* CoAl5 (I4/mcm), Cu substituting for Co, 1 in 4: DFT-PBEsol substitution energy 1.28 eV
* Zr2VCN2 (#156), Mo at the vanadium position, 1 in 4: DFT-r2SCAN (remark: doubtful: it includes the strain energy of another functional's geometry) substitution energy 1.10 eV
* CoPSe (#29), S at the P position, 1 in 8: DFT-PBEsol substitution energy 0.48 eV
* La4PtSeS2 (P2/m), I substituting for Se, 1 in 4: PET-OMat-S (machine-learned potential) substitution energy 1.83 eV
* Y4Zn3Al (#47), Ca at the Y position (next to 2 Al and 6 Zn), 1 in 16: optB88-vdW (remark: doubtful: it includes the strain energy of another functional's geometry) substitution energy 0.24 eV
* tetragonal ZnV2O4, Cu at the Zn position, 1 in 4: SOGGA (remark: not the ground state; doubtful: it includes the strain energy of another functional's geometry) substitution energy 0.98 eV
* Cu3AsS4 (P-43m), Sb substituting for As, 1 in 4: DFT-r2SCAN substitution energy -0.28 eV
* Sc2PbZrO6 (Pmn21), S substituting for O (site 1 of 4), 1 in 24: DFT-HSE06 substitution energy 3.55 eV
* parkerite-type Rh3Bi2Se2, P at the Se position, 1 in 8: DFT-HSE06 substitution energy 0.46 eV
* In3AsSb2 (#8), Te at the Sb position (next to 5 In and 1 Sb), 1 in 8: DFT-r2SCAN (remark: doubtful) substitution energy -0.21 eV
* Cu3Au-type PtCu3, Co at the Pt position, 1 in 8: DFT-r2SCAN substitution energy 1.10 eV
* Mo3Ni2N (P4132), O substituting for N, 1 in 4: DFT-PBEsol substitution energy -0.64 eV
* TiCu3Zn4 (#123), Pd at the Cu position (site 3 of 3), 1 in 12: PET-OMat-S (machine-learned potential) substitution energy -0.56 eV
* C15 TaV2 (Fd-3m), Mn substituting for V, 1 in 16: DFT-PBEsol substitution energy -1.10 eV
* CaMgSc4O8 (#160), Cd at the Sc position (4-fold site), 1 in 16: DFT-HSE06 (remark: doubtful: it includes the strain energy of another functional's geometry) substitution energy 8.61 eV
* zinc-blende ZnSe, Ru at the Zn position, 1 in 16: DFT-HSE06 (remark: doubtful: it includes the strain energy of another functional's geometry) substitution energy 3.30 eV